formula, case, functional, remark, peak cross-section of the O K-edge absorption (1st of 2 peaks) [Mb], peak cross-section of the O K-edge absorption (2nd of 2 peaks) [Mb]
amorphous phase of In-Ga-Zn-O with 1:2:1 cation stoichiometry, "O atom (neighbours Zn at 1.92 Å (which has 4 O), Ga at 1.99 Å (5 O), Ga at 2.09 Å (6 O), In at 2.18 Å (6 O)), defect-free, quenched sample 8, 1 eV broadening, energy scale calibrated to ZnO's measured peak", r2SCAN with half a core hole, not checked against measurements; a learned potential made the glass, 1.01, 0.91